First-principles data

Crystal; Symmetry; System; Functional; Remark; Result
excess B atom in non-crystalline Ru46W28N26; -; relaxed from the largest voids, mean over sites; RPBE on r2SCAN geometries; "not checked against measurements; a learned potential made the glass"; solution energy relative to bulk B -0.58 eV
pristine (0001) facet of Co; -; ordered monolayer of the carboxylic acid C12H22O2 (R-COOH → RCOO* + ½ H2, R = undec-10-enyl), 3.81 molecules per nm², 1 per cell; rev-vdW-DF2; not checked against measurements; "grafting energy per molecule from the vapour onto the ungrafted surface (favourable when negative) -1.87 eV; reaction energy per unit area relative to the uncoated surface and gas-phase molecules (negative = favorable) -7.1 eV/nm²; work function of the bare surface 5.22 eV"
isolated S adatom on Re(0001); -; -; r2SCAN+rVV10; -; "nearest-neighbour distance to Re at the saddle point for the most facile hop 2.31 angstrom; height above the topmost atom of the clean surface at the saddle point of the lowest-barrier hop 1.86 angstrom; q_Bader(TS), lowest-barrier hop -0.68 e; Hirshfeld spin moment (absolute value) of the diffusing adatom at the top of the lowest hopping barrier 0.00 Bohr magnetons"
CH3CH2I adsorbed on Ru(0001) precovered with 9.8 CO per nm²; -; 1.02 nm² cell; rev-vdW-DF2; -; "q_ads (Bader) 0.45 e; adsorbate-induced work function change -1.07 eV; top harmonic vibrational frequency of the adsorbed species 3096 cm⁻¹"
In-Zn-O in the amorphous phase (In:Zn at. ratio 5:1); -; "In atom (bonded to 5 O; 3.97 Å from the defect) (the lower in shift of 2 such) at an O vacancy holding one H (charge +1; as H on metal; the missing O was bonded to 3 In and 1 Zn; nearest metals In at 1.8 Å, In at 2.0 Å, Zn at 2.2 Å, In at 2.4 Å and In at 3.4 Å)"; r²SCAN; "not checked against measurements; a learned potential made the glass; includes a lasting rearrangement of the glass; without the cell's charged background, about 0.2 eV higher per unit of positive charge; with the core hole its sign may differ"; "initial-state contribution to the In 1s binding energy shift from the average over In atoms in the defect-free film -0.22 eV; defect-induced initial-state shift in the In 1s binding energy of the same atom 0.16 eV"
MeCpH adsorbed on Hf/N-terminated HfN(100); -; MeCpH: 1-methylcyclopentadiene; detailed balance with unit sticking on rev-vdW-DF2; this method missed its lab check on binding energies; "log10(k_des/s⁻¹) at 200 °C 0.7; log10(k_des/s⁻¹) at 300 °C 3.8; log10(k_des/s⁻¹) at 400 °C 5.9"
In-Ga-O in the amorphous phase (In:Ga at. ratio 1:1); -; "O atom (bonded to 3 Ga; 2.99 Å from the defect) at an O vacancy with one H 2.1 Å away (charge -1; as H on metal; the missing O was bonded to 1 In and 2 Ga; the metals nearest to the vacant site are Ga at 1.4 Å, In at 1.7 Å, Ga at 2.5 Å, Ga at 3.4 Å and Ga at 3.4 Å)"; LAK on r2SCAN geometries; "such values missed their lab check; a learned potential made the glass; the structure isn't a minimum in HSE06; metals trap two of the electrons, and in HSE06 such forms are almost never as stable as charge +1"; ¹⁷O quadrupole coupling C_Q (eQV_zz/h) 6.02 MHz
loss of the cyclo-CCHCHCHCH ligand from Rh(cyclo-CCHCHCHCH)(CO)2* to the Rh(100) surface, leaving Rh(CO)2*; -; -; optB88-vdW//rev-vdW-DF2; "this method puts whole depositions too far uphill; an adsorbate's ring lies on the surface, and has nearly left its metal"; reaction energy E_rxn, non-interacting separate adsorbates 0.55 eV
gas-phase dissociative electron attachment e⁻ + CrO2H(OiPr) → CrO2(OiPr)⁻ + H; -; -; CCSD(T)//ωB97X-D3(BJ); "not checked against measurements; some of this molecule's thresholds have a large triples correction"; E_th (thermochemical, 0 K) 0.22 eV
bixbyite Y2O3; -; silicon replacing yttrium next to a missing oxygen atom, charge +2, C1 symmetry, local vibrational mode: the highest of 4; r²SCAN; -; "KE(defect Si)/KE(mode) 0.45; fraction of the mode's kinetic energy on an O atom 1.68 Å from the defect's Si (larger fraction of 2 such atoms) 0.25; fraction of the mode's kinetic energy on one O atom 1.69 Å from the defect Si atom 0.17; fractional contribution to the mode's kinetic energy from the smaller contributor of 2 oxygen atoms 1.68 Å from the defect's silicon 0.06; displacement angle θ relative to ⟨110⟩ (defect Si) 22 degrees"
pristine (110) surface of rutile SnO2; -; ordered monolayer of the carboxylic acid C13H23F3O2 (R-COOH → RCOO* + H*, R = 12,12,12-trifluorododecyl, H* on a surface anion), 3.11 molecules per nm², 2 per cell; rev-vdW-DF2; "this kind of calculation missed its lab check; sensitive to the slab's thickness; such tilts were far too large"; average cant angle of the tails, measured from the surface normal 56 degrees
amorphous indium gallium zinc oxide with an atomic ratio of In:Ga:Zn = 10:1:1; -; "O atom (bonded to 3 In; 2.80 Å from the defect) at an O vacancy holding one H (charge +1; as H on metal; the missing O was bonded to 4 In; nearest metals In at 2.1 Å, In at 2.1 Å, In at 2.5 Å, In at 2.9 Å and Zn at 3.7 Å)"; LAK on r2SCAN geometries; "such values missed their lab check; a learned potential made the glass; the sign means little, as η is near 1"; ¹⁷O quadrupole coupling C_Q (eQV_zz/h) -2.75 MHz
bare TiN(100); -; band of the Ti-Cl stretch of Cl bonded to Ti (one mode per cell) at the reacting site after the step HfCl4 → HfCl3* + Cl*, 1.2 nm² cell; r2SCAN+rVV10; "such values missed their lab check in r2SCAN+rVV10; the product may have lower forms; less sure, as it couples to atoms that were held"; ν̃_harm 313 cm⁻¹
clean α-Al2O3(0001) slab; -; Al atom (bonded to 3 N, and to 3 O of the surface) of intact adsorbed Al(NMe2)3, coverage 0.73 per nm²; r2SCAN ΔSCF on r2SCAN+rVV10 geometries; "not checked against measurements; partly dissociated, with a bond stretched by over 18%"; "core-level Al 2p3/2 binding-energy shift (relative to Al bonded to 3 N in gaseous Al(NMe2)3) 1.13 eV; initial-state part of the Al 2p3/2 shift (relative to Al bonded to 3 N in gaseous Al(NMe2)3) 2.18 eV; final-state (screening) part of the Al 2p3/2 shift (relative to Al bonded to 3 N in gaseous Al(NMe2)3) -1.05 eV"
SiMe3Cl adsorbed on GaN(10-10), with one F on each top Ga and one H on each top N; -; coverage 1.01 per nm², intact; r2SCAN+rVV10; at best metastable, as a reacted form is lower in r2SCAN+rVV10; "adsorbate net charge from Bader analysis 0.05 e; vacuum energy level shift on adsorption -0.87 eV"
H3O⁺-mediated Hf–O bond hydrolysis in Hf(OH)3–OHf(OH)3 (HfO2 cluster model) in aqueous solution; -; 4 further explicit waters, etchant at 1 mol/L, hydrolysis; ωB97M-V/SMD//B3LYP-D4; "this method missed its lab check; includes the metal's uptake of water; the metal may hold too few waters; forms with a further bridge, which can be much lower, were left out"; "relative Gibbs energy of the pre-reactive complex (25 °C, separated reactants as zero) -153.8 kJ/mol; Gibbs energy of the activated complex for hafnium–oxygen bond rupture minus that of the isolated reactants at 25 °C -93.3 kJ/mol; free energy of the product complex with respect to the isolated reactants at 25 °C -133.6 kJ/mol"
gaseous Ru(CO)3(NMe3); -; name: tricarbonyl(trimethylamine)ruthenium; G0W0@ωB97X-D3(BJ)//ωB97X-D3(BJ); not checked against measurements; ionisation energy of occupied level 19, counted from the highest, degenerate levels grouped 33.6 eV
wurtzite Al0.75Sc0.25N:Zr with 6.25% cation-site substitution and 2.08% of cation sites vacant for charge compensation; -; (0001) film at -2% biaxial strain, one quasi-random Al32Sc12Zr3N48 cell, uniform polarization reversal through the layered hexagonal structure; r2SCAN+rVV10; "this method missed its lab check; real films switch at far lower fields"; "forward intrinsic coercive field (maximum-slope estimate from the switching path) 28.2 MV/cm; E_c (intrinsic, max. path slope, backward) 27.9 MV/cm"
Sb2Te3; -; Te knock-on, tetradymite structure, bonded to 3 Sb, 140-atom cell at 0 K, at r2SCAN+rVV10's lattice, kicked along [0.09 0.91 -1 0.08], 16° from pointing at a bonded neighbour, on a line that passes 0.8 Å from the Sb atom 2.9 Å ahead, one trajectory after a recoil of 17.2 eV; HSE06 on r2SCAN geometries; not checked against measurements; excess energy of the relaxed damaged cell over the undamaged cell 0.98 eV
zinc-blende GaP; F-43m; vacancy of Ga next to interstitial H, charge 0, spin 1, about C3v symmetry, nucleus: P with 4 Ga at 2.36 to 2.37 Å, 3.9 Å from the atom with the most spin, mean of 3 alike; HSE; the isotropic part lacks core polarization; "³¹P principal hyperfine coupling constant (smallest in magnitude) 3.25 MHz; intermediate-magnitude principal value of the ³¹P hyperfine tensor 3.47 MHz; largest-magnitude eigenvalue of A(³¹P) 22.0 MHz"
F-terminated Si(100)-(2×1) (one F per dimer atom); -; "etch step F(g) → F (on the site's own Si), with the surface's Si-Si parted (the first reaction of F• near the Si-Si dimer bond of (*Si)2(*SiF)SiF; biaxially strained by -2%), 1.14 nm² cell"; r2SCAN+rVV10; "this method missed its lab check on barriers; a barrierless path may exist; another bond may react more easily; semilocal DFT tends to lower or remove radicals' barriers; the etchant has already bound at the start; the saddle covers only part of the step; the saddle may be that of another motion"; reverse activation energy 0.68 eV
4H-SiC(0001) with a monolayer of H (one on each outermost Si atom); -; etch step (*C)3Si• + CH3F(g) → (*C)3SiF + CH3(g) (the dangling bond taking F from CH3F), 0.98 nm² cell; transition-state theory on r2SCAN+rVV10; "this method missed its lab check on barriers; a barrierless path may exist; on the hexagonally stacked one of this polytype's two terraces; semilocal DFT tends to lower or remove radicals' barriers"; "log₁₀ of the barrier-crossing rate (s⁻¹ per free site) from the gas phase at 25 °C and 1 Torr -3.8; log₁₀ of the barrier-crossing rate (s⁻¹ per free site) from the gas phase at 250 °C and 1 Torr -0.5; log₁₀ of the barrier-crossing rate (s⁻¹ per free site) from the gas phase at 600 °C and 1 Torr 1.5; log base 10 of the per-second reaction rate constant of the adsorbed species at 25 °C 3.2"
a-Hf2Si2O5N2; -; reaction Hf-O + NH3 → Hf-NH2 + H-O of one molecule with one Hf-O bond, at one 2.02 Å bond picked for a low transition state, with the attacked Hf bonded to 6 O, and the leaving O to 2 Hf at an angle of 104° to the bond; transition-state theory on r2SCAN+rVV10; "not checked against measurements; a learned potential made the glass; other bonds change too; the search is unsure in glasses with a metal; includes the molecule's move from another atom, where it may react more easily; rough, as the saddle's unstable mode wasn't resolved; no tunnelling or back reaction"; "log10 rate coefficient (s⁻¹, molecule already at the bond, 400 °C) 11.0; log10 rate coefficient (s⁻¹, molecule already at the bond, 900 °C) 11.9"
hydroxyl-terminated bixbyite In2O3(111) with 3.4 bridging OH groups per square nanometer; -; "Hf atom (in C8H25HfN4; bonded to 4 N, and to 2 O of the surface) of reacted Hf(NMe2)4 (turned into C8H25HfN4 (with H from the slab, on In and O)), coverage 0.56 per nm²"; r2SCAN+rVV10; other products may be lower; "Hf-N bond length (min) 2.07 angstrom; length of the longest hafnium–nitrogen bond 2.35 angstrom; shortest adsorbate–surface Hf–O distance 2.18 angstrom; Hf-O bond length to surface (max) 2.22 angstrom; vertical offset Δz from the highest non-H atom of the pre-adsorption surface 1.5 angstrom"